According to HSE06, Ba2SeTe(010) in Pmmn (film 6.8 angstroms in thickness) has a valence band maximum below the vacuum level of 4.7 eV.

According to HISS, a film with its surfaces parallel to the (100) planes of AgZnVO4 (about 8 Å thick, with selenium in place of the outermost oxygen) has a valence band maximum below the vacuum level of 6.4 eV.

According to TASK, Rb2BaSn2Se4(100) in C2/m (film 8.1 angstroms in thickness) has a valence band maximum below the vacuum level of 4.9 eV.

According to HSE06@PBE, the (100) surface of ferruccite (NaBF4) in Cmcm (10.2 Å film) has a valence band maximum below the vacuum level of 11.3 eV.